Formula  System  Functional  Calculated E_g^dir [eV]  experiment
(110) zinc-blende ZnS surface  slab thickness = 11.6 Å  HSE06@PBE  3.530  bulk ZnS (zincblende, F-43m): band gap = 3.68 eV (300 K)